Simulation summary

Compound & Symmetry & Theory & Lowest zone-centre optic mode frequency (negative when imaginary) [cm⁻¹] \\
\hline
HfCuZn$_4$ & P6/mmm, #191 & PBEsol & 64.63 \\